Simulation summary

crystal & space group & functional & largest thickness-shear coupling k² [%] & largest thin-film piezoelectric coefficient e$_{31}$,f [C m⁻²] & largest energy harvesting figure of merit e$_{31}$,f²/ε [GPa] \\
\hline
MgNiPdF6 & P42nm & r2SCAN+U and HSE06 & 0.0 & 0.03 & 0.01 \\
cubic SnNiTh & F-43m & r2SCAN & 4.2 & 0.97 & 3.4 \\
AuAl$_5$Te$_8$ & #111 & r2SCAN+rVV10 and r2SCAN & 0.4 & 0.14 & 0.2 \\
tetragonal Zn$_2$SiSe$_4$ & I-42m & r2SCAN & 0.2 & 0.11 & 0.14 \\